Computed values

We ran GGA-PBE on tetragonal RbTaN2 (I-42d) and found that its density is 6.05 g/cc and its cohesive energy is 5.77 eV atom⁻¹. We ran r²SCAN on BiMg2O2(PO4) (Cmcm) and found that its density is 5.19 g/cc, its formation energy with respect to competing phases is -21 meV/atom and its cohesive energy is 5.11 eV atom⁻¹. When orthorhombic PdSeS (Pca21) is calculated with r²SCAN, the density is 5.57 g/cc, the formation energy with respect to competing phases is 12 meV/atom and the cohesive energy is 3.52 eV atom⁻¹. We ran r²SCAN+D4 on triclinic H2S3Cl3F3 (P1) (NM calculation) and found that its density is 2.11 g/cc. We ran r²SCAN on LaMg2Cu (Cmcm) and found that its density is 4.45 g/cc, its formation energy with respect to competing phases is -7 meV/atom, its cohesive energy is 2.98 eV atom⁻¹ and its density of states at the Fermi level is 0.52 per eV per atom. We ran r²SCAN+rVV10 on Cs2RbInBr6 (Fm-3m) and found that its density is 3.98 g/cc, its formation energy with respect to competing phases is 46 meV/atom and its cohesive energy is 3.03 eV atom⁻¹. When rhombohedral CaNiF6 (R-3) is calculated with r²SCAN+U, the density is 3.46 g/cc and the formation energy with respect to competing phases is -63 meV/atom. We ran r²SCAN+U on tetragonal AgMnF6 (P4/m) and found that its density is 3.87 g/cc, its formation energy with respect to competing phases is 67 meV/atom and its density of states at the Fermi level is 0.12 per eV per atom. We ran r²SCAN+U on monoclinic Fe3O4 (Cm) and found that its density is 5.13 g/cc. Measurements on Fe3O4 (cubic, Fd-3m) find a density of 5.17 g/cm³ (298 K). When PaZrN2 (Pnma) is calculated with r²SCAN, the density is 10.52 g/cc, the formation energy with respect to competing phases is 64 meV/atom, the cohesive energy is 7.21 eV atom⁻¹ and the density of states at the Fermi level is 0.47 per eV per atom. We ran GGA-PBE on hexagonal LiPt3B (P-62m) and found that its density is 14.25 g/cc, its formation energy with respect to competing phases is -85 meV/atom, its cohesive energy is 5.41 eV atom⁻¹ and its density of states at the Fermi level is 0.34 per eV per atom. We ran GGA-PBE on Ti13Sb3 (Fm-3) and found that its density is 5.74 g/cc, its formation energy with respect to competing phases is -15 meV/atom, its cohesive energy is 5.10 eV atom⁻¹ and its density of states at the Fermi level is 1.26 per eV per atom.